Computed values

monoclinic HfZr3O8 (Pm) / GGA-PBEsol / longitudinal wave speed c_L in a polycrystal 6.873 km/s / polycrystalline shear wave velocity 3.534 km/s / θ_D from elastic constants 548.7 K
FeIr2Cd3 (P4/mmm) / r²SCAN (remark: not the ground state) / computed band-gap energy 0.00 eV